Calculated properties

NbVPd2 (P4/mmm) was studied in DFT (r2SCAN), where its interband contribution to ε$_{2}$ at 0.5 eV equals 105, its interband contribution to ε$_{2}$ at 0.75 eV equals 62, its interband contribution to ε$_{2}$ at 1 eV equals 54, its interband contribution to ε$_{2}$ at 1.25 eV equals 41, its interband contribution to ε$_{2}$ at 1.5 eV equals 34 and its interband contribution to ε$_{2}$ at 2 eV equals 24.